First-principles data

bare W(110), reaction [C2H6N]* + HfCl4 → Cl* + [C2H6N]HfCl3 at a full inhibitor layer of bis(dimethylamino)dimethylsilane (bound by SiMe2(NMe2)2 → SiC4H12N* + C2H6N*; 1.3 per nm²), 1.48 nm² cell by r²SCAN+rVV10 → reacting Hf-N distance at the transition state 2.05 Å, reacting Hf-Cl distance at the transition state 2.95 Å, reacting Cl-W distance at the transition state 3.39 Å, reacting N-W distance at the transition state 3.26 Å
clean Cu(111), reaction [C6H6N]* + Hf(OtBu)4 → OtBu* + [C6H6N]Hf(OtBu)3 (Hf(OtBu)4 = tetrakis(tert-butoxo)hafnium) at a full inhibitor layer of aniline (bound by aniline → C6H6N* + ½ H2; 5.4 per nm²), less one molecule per cell,, 1.48 nm² surface unit cell by r²SCAN+rVV10 (remark: a surface atom is drawn up, over an unknown barrier; an inhibitor lifts off the surface, over an unknown barrier; an unconfirmed saddle) → reacting Hf-N distance at the transition state 2.17 Å, reacting Hf-O distance at the transition state 3.71 Å, reacting O-Cu distance at the transition state 1.86 Å, reacting N-Cu distance at the transition state 2.06 Å
amorphous Si3N4 with 4.3 NH2 and 4.3 NH per nm², reaction N-H* + HfI4 → N-HfI3* + HI at a full inhibitor layer of acetic acid (bound by AcOH + NH2* → C2H3O2* + NH3; 4.3 per nm²), 1.16 nm² cell by r²SCAN+rVV10 (remark: one patch of a glass that a learned potential made; the slab has a lower form) → reacting Hf-N distance at the transition state 2.16 Å, smaller reactive N-H separation at the transition state 1.68 Å, longer reacting N-H distance at the transition state 3.02 Å, reacting Hf-I distance at the transition state 3.99 Å, reacting H-I distance at the transition state 1.73 Å
clean Ru(0001), reaction Hf(NMe2)4 → Hf(NMe2)3* + NMe2* (Hf(NMe2)4 = tetrakis(dimethylamido)hafnium) at a full inhibitor layer of HCOOH (bound by HCOOH → CHO2* + ½ H2; 7.6 per nm²), less one molecule per cell,, 1.57 nm² surface unit cell by r²SCAN+rVV10 (remark: the inhibitors move aside, over an unknown barrier) → reacting Hf-N distance at the transition state 3.07 Å, reacting N-Ru distance at the transition state 3.14 Å